According to r²SCAN, Ta4W (space group No. 166) (remark: without LO-TO splitting) has an ω_max(Γ) of 174 cm-1.